DFT results

## Na₂LaSbS₄(22-1) surface (C2)
r2SCAN+rVV10 results
surface energy: 0.52 J/m2

## Ti2Nb (P6/mmm), (11-22) surface
r²SCAN results
surface energy: 2.11 J/m2

## NaFe₂Rh₃O₈(210) surface (P4₃32)
r2SCAN+U results
surface energy: 1.58 J/m2

## Na₄UO₅(110) surface (I4/m)
r2SCAN+rVV10 results
surface energy: 0.59 J/m2

## sulvanite-type copper tantalum sulfide(311) surface
r²SCAN results
remark: may be polar
surface energy: 0.68 J/m2

## ZnBe₃Se₄(100) surface (P-43m)
r2SCAN+rVV10 results
surface energy: 0.93 J/m2

## Ag₃SnGe₃SiP₆(011) surface (Fmm2)
r2SCAN+rVV10 results
remark: may be polar
surface energy: 1.04 J/m2

## RhSn (P6/mmm), (10-10) surface
r²SCAN results
surface energy: 1.36 J/m2

## Te₃Se₃(10-11) surface (R3)
r2SCAN+rVV10 results
remark: may be polar
surface energy: 0.27 J/m2

## ScNi2B2C (I4/mmm), (213) surface, no spin
r²SCAN results
surface energy: 2.13 J/m2

## Pb₅Ti₅O₁₄(10-2) surface (P1)
r2SCAN+U results
remark: may be polar
surface energy: 0.82 J/m2

## BaSbO₃(101) surface (I4/m)
r²SCAN results
surface energy: 0.35 J/m2